Simulation summary

| Formula | Symmetry | Theory | G [GPa] | E [GPa] |
|---|---|---|---|---|
| Ir$_6$Mg$_2$B | Fm$\bar{3}$m | DFT-r2SCAN | 109 | 285 |
| V$_2$O$_{11}$S$_2$ | C2/c | r2SCAN+rVV10 | 29 | 71 |
| Hf3TaGa2 | Fmm2 | DFT-r2SCAN | 88.7 | 221 |
| NiScSi$_3$ | Cmmm | DFT-r2SCAN | 87 | 216 |
| MnFeAl4 | P4/mmm | DFT-r2SCAN | 91 | 215 |
| Fe2WO6 | Pbcn | r2SCAN+U | 85.1 | 224 |
| chromic arsenate (CrAsO$_4$) | Pnma | r2SCAN+U | 67 | 166 |
| Zn$_3$Ti$_3$C | Fd$\bar{3}$m | DFT-r2SCAN | 99 | 240 |
| CuBaN | C2/c | DFT-r2SCAN | 23 | 60 |
| La$_3$Sb$_2$S | P$\bar{3}$m1 | DFT-r2SCAN | 36 | 90 |
| MnNiSi | Pnma | DFT-r2SCAN | 89 | 224 |
| Nb5Cu4Si4 | I4/m | DFT-r2SCAN | 108 | 274 |
| AuSrBaN | Cmcm | DFT-r2SCAN | 19 | 50 |
| scheelite-type silver pertechnetate | I4$_1$/a | DFT-r2SCAN | 14 | 37 |
| Al$_8$Fe$_4$Sc | I4/mmm | DFT-r2SCAN | 90 | 218 |
| AgGa(SeO4)2 | R-3 | r2SCAN+rVV10 | 31 | 79 |